bare (110) face of tungsten, tetrakis(dimethylamido)hafnium adsorbed on a full inhibitor layer of ethanol (bound by EtOH → C2H5O* + ½ H2; 6.7 per nm²), 1.48 nm² cell; r2SCAN+rVV10 (remark: not checked against measurements); molecular adsorption energy, E(surface + molecule) − E(surface) − E(molecule): -0.73 eV
TiN(111), with a full layer of NH in the places of the next N, butanethiol adsorbed, 0.93 nm² cell; optB88-vdW//r2SCAN+rVV10 (remark: not checked against measurements); molecular adsorption energy, E(surface + molecule) − E(surface) − E(molecule): -0.68 eV
a-SiO2 with an OH site density of 4.1 sites/nm², MoO2Cl2 adsorbed on a full inhibitor layer of pinacolborane (bound by HBpin + H* → BC6H12O2* + H2; 2.8 per nm²), 1.45 nm² cell; HSE06-D3(BJ)//r2SCAN+rVV10 (remark: not checked against measurements; one patch of a glass that a learned potential made; the reference layer relaxed to a lower form; the slab has a lower form); molecular adsorption energy, E(surface + molecule) − E(surface) − E(molecule): -0.54 eV
bare Cu(111), (cyclopentadienyl)tris(dimethylamido)hafnium adsorbed on a full inhibitor layer of benzenethiol (bound by PhSH → C6H5S* + ½ H2; 5.4 per nm²), less one molecule per cell,, 1.48 nm² cell; rev-vdW-DF2//r2SCAN+rVV10 (remark: not checked against measurements); molecular adsorption energy, E(surface + molecule) − E(surface) − E(molecule): -0.58 eV